Computed values

formula, symmetry, case, theory, remark, result
monoclinic Au1 K1 P1 Te3, C2/m, -, r2SCAN+rVV10, -, Au-site V_zz -48.3 ×10²¹ V/m²; asymmetry parameter η of the Au EFG tensor 0.05
monoclinic Hg1 Po1 Rb2 S1, P21/m, -, r2SCAN+rVV10, -, Hg-site V_zz 54.8 ×10²¹ V/m²; asymmetry parameter η of the Hg EFG tensor 0.61; magnitude of C_Q(Hg) 512 MHz; position of the highest-frequency peak in the mercury NQR spectrum 272 MHz
tetragonal Hf2 Ir1 Mn1, P4/mmm, -, r²SCAN, -, convex hull distance ΔE_hull 66 meV/atom
monoclinic Bi2 O2 Se3 Sr2, C2/m, "oxygen antisite on the selenium site, most favourable growth environment for this defect, position 4i, (x, y, z) = (0.37, 0, 0.29)", r2SCAN with HSE06 band edges, further charges may be stable, "defect formation energy ΔH_D,q (q = 0, E_F = E_V) 0.69 eV"
orthorhombic Au1 Gd4 Li1 O8, Cmmm, -, r2SCAN + SOC, -, magnetocrystalline anisotropy K 0.0006 MJ/m³; magnetocrystalline anisotropy energy 0.0002 meV per magnetic atom
monoclinic MgCm2IrO6, P21/c, 193Ir Mössbauer spectrum, r²SCAN, -, QS(Ir) -3.86 mm/s; Ir-site V_zz -24.7 ×10²¹ V/m²; asymmetry parameter η of the Ir EFG tensor 0.28
hexagonal As2 Fe1 Ti6, P-62m, -, r2SCAN + SOC, -, Fe orbital magnetic moment (spin quantization axis along b) 0.012 μ_B; Fe orbital moment for magnetization along [210] 0.011 μ_B
cubic PbTe(100)/rock-salt MgO(100) heterojunction, -, -, r2SCAN+rVV10 with HSE06 band edges, this method missed its lab check, conduction band offset ΔE_c (positive if lower in MgO) -4.50 eV
trigonal Mg2SiO4 (magnesium orthosilicate), P-3m1, "substitutional nitrogen on the oxygen site, Wyckoff position 2d (1/3, 2/3, 0.73)", r2SCAN with HSE06 band edges, -, charge-state transition level (0/1+) referenced to the VBM 1.22 eV; donor ionization energy (0/1+) 5.45 eV
orthorhombic Ba5 F2 N4 Nb1, Amm2, -, r2SCAN shifted to the HSE06 gap, -, index of refraction along a at a wavelength of 589 nm 2.36; refractive index n_b at 589 nm 2.33; index of refraction for c-polarized light (589 nm) 1.98
Cd5Te4Se, P3m1, holes, r2SCAN + SOC, "The undoped crystal's own electrons and holes change the coefficient by 10 μV/K or more up to 10¹⁹ per cm³ at 900 K, and the second set's often at heavier doping and lower temperature too. Those values hang on the gap, and on giving electrons and holes the same relaxation time. r2SCAN usually makes a gap too narrow. HSE06 gives these bands a gap of 0.89 eV", peak relaxation-time-normalized power factor at room temperature with S at least 100 μV K⁻¹ in absolute value 1.2 ×10¹⁰ W/(m K² s); peak relaxation-time-normalized power factor at 600 K with S at least 100 μV K⁻¹ in absolute value 9.3 ×10¹⁰ W/(m K² s)
Sr2Pt2Ge, Fdd2, -, r²SCAN, -, Pt-site V_zz 31.0 ×10²¹ V/m²; asymmetry parameter η of the Pt EFG tensor 0.66
tetragonal Au1 Pt4 Zn1, P4/mmm, 197Au Mössbauer spectrum, r²SCAN, -, QS(Au) -0.24 mm/s; Au-site V_zz -2.25 ×10²¹ V/m²; asymmetry parameter η of the Au EFG tensor 0.00
RhBi contact on InAlAs2(001), -, -, r²SCAN, -, interface energy 0.58 J/m2
tetragonal Ba2 Cr3 O8 Y1, P4/mmm, -, r²SCAN, -, Curie-Weiss temperature θ_CW -77 K
PdB2O4, I-42d, -, r²SCAN, -, electron polaron effective mass 1.9 m₀
hexagonal B2 Ce1 Ir3, P6/mmm, 193Ir Mössbauer spectrum, r²SCAN, -, QS(Ir) 1.24 mm/s; Ir-site V_zz 7.22 ×10²¹ V/m²; asymmetry parameter η of the Ir EFG tensor 0.85
orthorhombic Ba2 C2 F3 O6 Y1, Pbcn, "yttrium antisite on the barium site, in the growth environment that most promotes this defect", r2SCAN with HSE06 band edges, -, "defect formation energy ΔH_D,q (q = +1, E_F = E_V) -2.32 eV; defect formation energy ΔH_D,q (q = 0, E_F = E_V) 3.65 eV; defect formation energy ΔH_D,q (q = -1, E_F = E_V) 8.71 eV; defect formation energy ΔH_D,q (q = -2, E_F = E_V) 15.13 eV; defect formation energy ΔH_D,q (q = -3, E_F = E_V) 21.28 eV"
orthorhombic Ag2 Ge1 S2 Te1, Imm2, substitutional nitrogen on the sulfur site, DD-RSH-CAM, -, acceptor ionization energy (1-/0) 0.45 eV; charge-state transition level (1-/0) under the CBM 0.81 eV
orthorhombic Al1 Au1 La1, Imm2, 197Au Mössbauer spectrum, r²SCAN, -, QS(Au) 5.01 mm/s; Au-site V_zz 47.1 ×10²¹ V/m²; asymmetry parameter η of the Au EFG tensor 0.14
orthorhombic Ir1 Ni1 S4 V1, Imma, -, r²SCAN, -, magnitude of C_Q(Ir) 138 MHz; position of the highest-frequency peak in the iridium NQR spectrum 69.0 MHz
trigonal Ag1 Co1 Cu1 F6, P-31c, -, r2SCAN+U, -, formation energy -1.84 eV atom⁻¹
triclinic Au2 Cu13, P-1, 197Au Mössbauer spectrum, r²SCAN, -, QS(Au) 0.28 mm/s; Au-site V_zz 2.47 ×10²¹ V/m²; asymmetry parameter η of the Au EFG tensor 0.65
trigonal SrMg2N2(0001) deposited on 4H SiC(0001)A, -, -, r2SCAN+rVV10, -, work of separation (WoS) 2.47 J/m2; shortest nearest-neighbor distance across the interface 1.20 Å; dipole-induced potential shift at the interface -4.52 eV
orthorhombic Ir1 Nb1 Pt1 Ta1, Pmmm, -, r²SCAN, -, Pt-site V_zz -5.97 ×10²¹ V/m²; asymmetry parameter η of the Pt EFG tensor 0.11
tetragonal ordered Mg0.25Hg0.25Cd0.5S, I-42m, -, r2SCAN+rVV10, -, Hg-site V_zz 2.96 ×10²¹ V/m²; asymmetry parameter η of the Hg EFG tensor 0.00
monoclinic Al3 Au1 La3, C2/m, 197Au Mössbauer spectrum, r²SCAN, -, QS(Au) 1.77 mm/s; Au-site V_zz 16.5 ×10²¹ V/m²; asymmetry parameter η of the Au EFG tensor 0.28
CaBiO3, P21/c, -, r2SCAN + SOC, "The undoped crystal's own electrons and holes change the coefficient by 10 μV/K or more up to 10¹⁹ per cm³ at 900 K, and the second set's often at heavier doping and lower temperature too. Those values hang on the gap, and on giving electrons and holes the same relaxation time. r2SCAN usually makes a gap too narrow. HSE06 gives these bands a gap of 1.44 eV", undoped thermopower at 600 K with ∇T along the direction of best electrical conduction -26 uV/K
orthorhombic Au1 Cu1 Mg1 O4, Imma, -, r2SCAN+U, -, Au-site V_zz -12.0 ×10²¹ V/m²; asymmetry parameter η of the Au EFG tensor 0.14; magnitude of C_Q(Au) 158 MHz; position of the highest-frequency peak in the gold NQR spectrum 79.3 MHz
CuZrVS4, Imma, -, r2SCAN + SOC, -, magnetocrystalline anisotropy K 0.021 MJ/m³; magnetocrystalline anisotropy energy 0.017 meV per magnetic atom
monoclinic Pt1 Sn1 Y2, P21/m, -, r²SCAN, -, Pt-site V_zz 35.0 ×10²¹ V/m²; asymmetry parameter η of the Pt EFG tensor 0.20
C15 ZrW2(100) deposited on tetragonal TaAs(001), -, -, r2SCAN+rVV10, -, work of separation (WoS) 3.28 J/m2; work function difference (ZrW2 minus TaAs) -0.20 eV